| compound | symmetry | theory | remark | electron effective mass [m_e] |
|---|---|---|---|---|
| LiPO2 | R-3m | DFT (PBE) | doubtful | 0.46 |